Computed values

rhombohedral ordered Ge0.75Si0.25O2 (space group R-3), (0001) in-plane biaxial strain of +1.2% by GLLB-SC → calculated smallest valence-to-conduction band gap at the same k-point 3.254 eV